1. (11-21) hexagonal MgHoGe surface (space group P-62m): DFT (r2SCAN) surface energy 0.95 J/m2
2. (1 0 0) cubic BiPdCe surface (space group F-43m): r2SCAN+rVV10 (remark: may be polar) surface energy 1.10 J/m2
3. (1 0 0) tetragonal WTa4 surface (space group I4/m): DFT-PBEsol surface energy 2.99 J/m2
4. (10-11) rhombohedral Nb3TiO6 surface (space group R-3): DFT (r2SCAN) surface energy 0.92 J/m2
5. (1 3 0) orthorhombic Ni2Hf3Si3 surface (space group Cmcm), without spin polarization: DFT (LDA) surface energy 2.34 J/m2
6. Tc5Si3 (space group I4/mcm), (110) surface: DFT (r2SCAN) surface energy 2.32 J/m2
7. (1 0 1) tetragonal MnRb3Br5 surface (space group I4/mcm): DFT (r2SCAN) surface energy 0.16 J/m2
8. CaAl12 (space group I4/mmm), (211) surface: DFT (r2SCAN) surface energy 0.90 J/m2
9. Y4Ga2O9 (space group P21/c), (011) surface: DFT (r2SCAN) surface energy 1.28 J/m2
10. (1 1 -1) monoclinic silver(I,III) oxide surface: DFT (r2SCAN) surface energy 0.87 J/m2
11. KTeF5 (space group Pbcm), (010) surface: r2SCAN+rVV10 surface energy 0.19 J/m2
12. (1 -2 0) triclinic ReSn6La17O36 surface (space group P1): DFT (r2SCAN) (remark: perhaps lowered by a distortion) surface energy 0.69 J/m2
13. (1 0 1) tetragonal Bi2AlGa surface (space group I-42d): r2SCAN+rVV10 surface energy 0.63 J/m2
14. (1 0 0) tetragonal Ta8Rh7LuSr16O48 surface (space group I4/m): DFT (r2SCAN) surface energy 1.52 J/m2
15. (11-23) hexagonal Co3Nb2Ge surface (space group P6_3/mmc), without spin polarization: DFT-PBEsol surface energy 2.73 J/m2
16. (0 1 0) triclinic V6Fe4Ca3O24 surface (space group P-1): r2SCAN+U surface energy 0.56 J/m2
17. (2 0 1) orthorhombic Pt5Mn2Ge surface (space group Pbam): DFT (r2SCAN) surface energy 1.47 J/m2
18. Ga7Al24SbN32 (space group Cm), (20-1) surface: DFT (r2SCAN) (remark: may be polar) surface energy 2.53 J/m2
19. (0 1 0) monoclinic BiKO2 surface (space group C2/c): DFT (r2SCAN) surface energy 0.20 J/m2
20. (1 1 -3) monoclinic Cd2TeS surface (space group Cm): r2SCAN+rVV10 surface energy 0.44 J/m2
21. (1 1 0) monoclinic MoO5P surface (space group Cc): r2SCAN+U (remark: may be polar) surface energy 0.61 J/m2
22. (1 1 7) orthorhombic Fe4Mn surface (space group Fmmm): DFT (r2SCAN) surface energy 2.32 J/m2
23. (3 1 -3) monoclinic PdTb2Ge2 surface (space group C2/m): DFT (r2SCAN) surface energy 1.14 J/m2
24. (1 1 0) monoclinic Ga2Cu2Te3S surface (space group C2): DFT (r2SCAN) surface energy 0.39 J/m2
25. Ba2Pd (space group Pnma), (001) surface: DFT (r2SCAN) surface energy 0.09 J/m2
26. (1 2 1) tetragonal AlCuSiTe4 surface (space group I-4): r2SCAN+rVV10 (remark: may be polar) surface energy 0.61 J/m2
27. (4 0 1) monoclinic Zr5ScN4 surface (space group C2/m): DFT (r2SCAN) surface energy 1.99 J/m2
28. (1 1 2) tetragonal Zn2AuBaGe surface (space group I4mm): DFT (r2SCAN) surface energy 0.75 J/m2
29. (10-17) rhombohedral W2Ta5 surface (space group R-3m): r2SCAN+rVV10 surface energy 3.18 J/m2
30. (0 1 1) triclinic Ta16Ni7PbO48 surface (space group P-1): r2SCAN+U surface energy 1.57 J/m2
31. (0 1 0) alpha-copper niobate surface: DFT (r2SCAN) surface energy 0.87 J/m2
32. (1 1 0) tetragonal SnPd15La16Sb32 surface (space group I-42m): r2SCAN+rVV10 surface energy 1.02 J/m2